{"compound": "Mg2GeSiN4", "space_group": "No. 7", "system": "under an applied pressure of 5 GPa", "method": "DFT-PBEsol", "minimum optical phonon frequency ω_min at the Γ point (imaginary modes negative) [cm-1]": 167.3, "mean high-frequency relative permittivity": 4.660, "n_avg (long-wavelength limit, mean over directions)": 2.159}
{"compound": "BiRuFe2O6", "space_group": "No. 146", "method": "DFT-PBEsol", "magnetic moment [μ_B/atom]": 0.10}
{"compound": "strontium aluminum tantalate", "space_group": "No. 123", "system": "[001], [100] shear strain component = +3.6%", "method": "DFT-PBE", "remark": "doubtful", "electron band mass [m₀]": 0.42}
{"compound": "NiPtAl3", "space_group": "No. 156", "method": "SevenNet-l3i5 (machine-learned potential)", "remark": "without LO-TO splitting", "top zone-centre optical mode [cm-1]": 357}